Q: What does transition-state theory on optB88-vdW//r²SCAN+rVV10 give for HfCl4 adsorbed on a full inhibitor layer of pinacolborane (bound by HBpin → BC6H12O2* + ½ H2; 2.7 per nm²) on Cu (111), bare (surface cell area 1.48 nm²) (remark: not checked against measurements; with estimated vibrations)?
A: The log10 of the rate constant of molecular desorption in s⁻¹ (150 °C) is 12.4.

Task: estimate the r²SCAN+rVV10 result for the reaction C2H5S* → C2H4 + SH* at a full inhibitor layer of diethyl sulfide (bound by Et2S → C2H5S* + C2H5*; 2.5 per nm²) on Ru (0001), bare (surface cell area 1.57 nm²) (remark: the reference surface relaxed to a lower form).
Answer: length of the new H-S bond in the product 1.38 Å

Task: estimate the optB88-vdW//r²SCAN+rVV10 result for the reaction [C6H4N3]* + Mo(CO)6 → [C6H4N3]Mo(CO)5* + CO at a full inhibitor layer of benzotriazole (bound by benzotriazole → C6H4N3* + ½ H2; 5.0 per nm²) on bare TiN(100) (1.78 nm² cell) (remark: not checked against measurements; from a constrained structure, not a true saddle).
Answer: transition-state energy (relative to the separated reactants) 6.15 eV and activation barrier (from the adsorbed state) 6.65 eV

Task: estimate the transition-state theory on ωB97M-V//r²SCAN+rVV10 result for MoO2Cl2 adsorbed on a full inhibitor layer of trimethoxy(propyl)silane (bound by Si(nPr)(OMe)3 + H* → SiC5H13O2* + CH4O; 2.0 per nm²) on native oxide of tungsten, modeled as amorphous WO$_{3}$ with 4.1 OH per nm² (surface cell area 1.46 nm²) (remark: not checked against measurements; one patch of a glass that a learned potential made; with estimated vibrations).
Answer: Arrhenius activation energy of molecular desorption (400 °C) 0.70 eV, log10 of the rate constant of molecular desorption in s⁻¹ (250 °C) 11.1 and log10 of the rate constant of molecular desorption in s⁻¹ (400 °C) 12.6

Q: What does transition-state theory on optB88-vdW//r²SCAN+rVV10 give for the reaction O-H* + HfCp(OMe)3 → O-Hf(C5H5)(OMe)2* + MeOH (HfCp(OMe)3 = (cyclopentadienyl)trimethoxohafnium) at a full inhibitor layer of aniline (bound by aniline + OH* → C6H6N* + H2O; 4.2 per nm²) on a-HfO$_{2}$ slab with 6.7 surface OH per nm² (1.19 nm² supercell, gas pressure 10 Pa) (remark: not checked against measurements; a surface atom is drawn up, over an unknown barrier; an unconfirmed saddle; one patch of a glass that a learned potential made; with estimated vibrations)?
A: The log10 of the rate constant of the reaction from the adsorbed state in s⁻¹ (250 °C) is -11.8.

Q: What does transition-state theory on r²SCAN+rVV10 give for the reaction C8H17S* + H2O → OctSH + OH* at a full inhibitor layer of 1-octanethiol (bound by OctSH → C8H17S* + ½ H2; 6.1 per nm²) on W (110), bare (1.48 nm² supercell, gas pressure 10 Pa) (remark: this method missed its lab check on layers' densities and losses; a higher saddle may lie on the way; other bonds change too)?
A: The log10 of the net rate per site in s⁻¹, ignoring competing reactions (150 °C) is -17.1, the log10 of the net rate per site in s⁻¹, ignoring competing reactions (250 °C) is -12.1, the log10 of the net rate per site in s⁻¹, ignoring competing reactions (350 °C) is -8.9 and the log10 of the net rate per site in s⁻¹, ignoring competing reactions (450 °C) is -6.9.

Q: What does HSE06-D3(BJ)//r²SCAN+rVV10 give for the reaction [C4H9S]* + HfCl4 → Cl* + [C4H9S]HfCl3 at a full inhibitor layer of butanethiol (bound by BuSH + OH* → C4H9S* + H2O; 5.8 per nm²) on hydroxylated h-La$_{2}$O$_{3}$(0001) with 10.0 OH nm⁻² (surface cell area 1.20 nm²) (remark: not checked against measurements; a higher saddle may lie on the way; from a constrained structure, not a true saddle; other bonds change too; the slab has a lower form; the surface has many forms, and lower ones may exist)?
A: The transition-state energy (relative to the separated reactants) is 1.71 eV and the activation barrier (from the adsorbed state) is 2.13 eV.

Task: estimate the rev-vdW-DF2//r²SCAN+rVV10 result for the reaction Ru(EtCp)(dmpd) → C14H19Ru* + H* (by C-H scission, with the H going to the surface's N; Ru(EtCp)(dmpd) = (2,4-dimethylpentadienyl)(ethylcyclopentadienyl)ruthenium) on bare cubic TaN(100), distorted (1.54 nm² cell) (remark: r2SCAN+rVV10 missed its lab check on barriers; a higher saddle may lie on the way; a structure isn't fully relaxed; its electronic state is in doubt; the ideal slab's distortion is peculiar to this cell).
Answer: transition-state energy (relative to the separated reactants) -0.91 eV

Task: estimate the optB88-vdW//r²SCAN+rVV10 result for the reaction Mo(NMe2)4 → C8H23MoN4* + H* (by C-H scission; Mo(NMe2)4 = tetrakis(dimethylamido)molybdenum) on model ruthenium native oxide, disordered RuO$_{2}$ on Ru(0001), OH density 3.8 per nm² (surface cell area 1.57 nm²) (remark: r2SCAN+rVV10 missed its lab check on barriers; includes a change of the surface's moments; includes a rearrangement of the surface; its electronic state is in doubt; one patch of a glass that a learned potential made).
Answer: activation barrier (from the adsorbed state) 0.90 eV

Q: What does RPBE//r²SCAN+rVV10 give for the reaction WCl5 → WCl* + Cl* + Cl* + Cl* + Cl* on Mo (110), bare (surface cell area 1.12 nm²) (remark: not checked against measurements)?
A: The reaction energy (from the separated reactants to the adsorbed products) is -5.58 eV.

Q: What does r²SCAN+rVV10 give for the reaction RuCp2 → C10H9Ru* + H* (by C-H scission; RuCp2 = bis(cyclopentadienyl)ruthenium) on bare WC(0001), ending in W (0.88 nm² cell) (remark: this method missed its lab check on barriers; the saddle may be that of another motion)?
A: The transition-state energy (relative to the separated reactants) is -1.88 eV.

Q: What does transition-state theory on r²SCAN+rVV10 give for the reaction O-H* + Ru(EtCp)2 → O-Ru(EtCp)* + EtCpH (Ru(EtCp)2 = bis(ethylcyclopentadienyl)ruthenium) at a full inhibitor layer of butanethiol (bound by BuSH + OH* → C4H9S* + H2O; 4.1 per nm²), less one molecule per cell, on model native oxide of Mo: a-MoO$_{3}$, 4.1 OH nm⁻² (1.46 nm² supercell, gas pressure 10 Pa) (remark: not checked against measurements; a spectator ligand has slipped on or left its metal; from a constrained structure, not a true saddle; its electronic state is in doubt; one patch of a glass that a learned potential made; other bonds change too; with estimated vibrations)?
A: The log10 of the reverse rate constant in s⁻¹ (250 °C) is 9.8.

Task: estimate the rev-vdW-DF2//r²SCAN+rVV10 result for the reaction Si-H* + MoF6 → Si-F* + MoHF5 on Si-H/NH-terminated β-Si$_{3}$N$_{4}$(0001) (6.0 and 6.0 nm⁻², respectively) (surface cell area 1.50 nm²) (remark: not checked against measurements).
Answer: reaction energy (from the separated reactants to the adsorbed products) -0.52 eV, reaction energy (from the separated reactants to the separated products) -0.19 eV and desorption energy of the gaseous product 0.33 eV

Task: estimate the transition-state theory on rev-vdW-DF2//r²SCAN+rVV10 result for the reaction HfCl4 → HfCl3* + Cl* at a full inhibitor layer of (dimethylamino)trimethylsilane (bound by SiMe3(NMe2) → SiC3H9* + C2H6N*; 0.7 per nm²) on dried a-SiO$_{2}$ substrate with strained Si exposed at the surface and free OH at 1.4 groups/nm² (1.45 nm² supercell, gas pressure 10 Pa) (remark: not checked against measurements; one patch of a glass that a learned potential made; the slab has a lower form; with estimated vibrations).
Answer: log10 of the rate constant of the reaction from the adsorbed state in s⁻¹ (250 °C) 5.4

Q: What does r²SCAN+rVV10 give for the reaction [C5H14NSi]* + Hf(NMe2)4 → NMe2* + [C5H14NSi]Hf(NMe2)3* (Hf(NMe2)4 = tetrakis(dimethylamido)hafnium) at a full inhibitor layer of (dimethylamino)trimethylsilane (bound by SiMe3(NMe2) → SiC5H14N* + ½ H2; 2.0 per nm²) on Rh (111), bare (surface cell area 0.99 nm²) (remark: not checked against measurements; from a constrained structure, not a true saddle; r2SCAN+rVV10's magnetism here may be an artefact)?
A: The transition-state energy (relative to the separated reactants) is 2.82 eV and the activation barrier (from the adsorbed state) is 3.84 eV.

Q: What does transition-state theory on r²SCAN+rVV10 give for the reaction [C6H5N]H* + MoCl5 → [C6H5N]MoCl4* + HCl at a full inhibitor layer of aniline (bound by aniline + OH* → C6H6N* + H2O; 4.9 per nm²) on (0001) facet of wurtzite-type ZnO bearing 5.6 bridging hydroxyl (OH) groups per square nanometer (1.44 nm² supercell, gas pressure 10 Pa) (remark: not checked against measurements; from a constrained structure, not a true saddle; the polar slab has an unscreened field; with estimated vibrations)?
A: The log10 of the reaction probability per collision (400 °C) is -29.1.

Task: estimate the transition-state theory on rev-vdW-DF2//r²SCAN+rVV10 (no better than guessing on published processes) result for the initial uptake of bis(2,4-dimethylpentadienyl)ruthenium with no inhibitor on bare Pt(111) versus amorphous SiO2 with 4.1 OH per nm² (precursor at 10 Pa) (remark: this method missed its lab check on sticking probabilities; first steps on ideal surfaces, not a film's selectivity; one patch of a glass that a learned potential made; the slab has a lower form; this approach missed its lab check on selectivity; uptake on Pt(111) may be too high; uptake on SiO2 is rough).
Answer: log10 of the uptake rate on Pt(111) over that on SiO2 (150 °C) 9.5, log10 of the uptake rate on Pt(111) over that on SiO2 (250 °C) 8.4 and log10 of the uptake rate on Pt(111) over that on SiO2 (350 °C) 7.9

Q: What does r²SCAN+rVV10 give for TiCl4 adsorbed on a full inhibitor layer of acetylacetone (enol) (bound by Hacac + OH* → C5H7O2* + H2O; 2.0 per nm²), less one molecule per cell, on a-TiO$_{2}$ slab with 4.1 surface OH per nm² (surface cell area 1.46 nm²) (remark: not checked against measurements; a better pose may have been missed; one patch of a glass that a learned potential made)?
A: The molecular adsorption energy (negative if bound) is -0.95 eV.

Task: estimate the r²SCAN+rVV10 result for bis(ethylcyclopentadienyl)ruthenium adsorbed on a full inhibitor layer of (dimethylamino)trimethylsilane (bound by SiMe3(NMe2) + H* → SiC3H9* + C2H7N; 2.5 per nm²), less one molecule per cell, on amorphous Si2N2O with 1.7 NH2, 3.4 OH and 3.4 NH per nm² (1.18 nm² cell) (remark: one patch of a glass that a learned potential made; the slab has a lower form).
Answer: shortest distance from the molecule's H to an inhibitor's H 2.14 Å, height of the precursor's Ru above the undisturbed layer's top heavy atom 1.0 Å and net Bader charge of the adsorbed molecule 0.00 e

Q: What does r²SCAN+rVV10 give for the reaction Mo(CO)6 → Mo(CO)5* + CO* on 1 ML H(fcc)/Co(0001) (surface cell area 0.84 nm²) (remark: not checked against measurements)?
A: The reaction energy (from the separated reactants to the adsorbed products) is -0.24 eV.